First-principles data

crystal  system  functional  remark  q_Bader(reacting N) at the TS [e]  q_Bader(reacting Si) at the TS [e]  q_Bader(reacting H) at the TS [e]
β-Si3N4(0001) with surface group densities of 6.0 nm⁻² for NH2 and 6.0 nm⁻² for NH  etch step (*N)2SiF2 + HCOOH(g) → (*N)SiF2(OCHO) + *NH (HCOOH breaking the Si-N back bond; once the site has reacted with 1 HF; the site also has a dative bond to *NH2), 1.50 nm² cell  r2SCAN+rVV10  charges from the smooth valence density  -2.22  3.15  0.64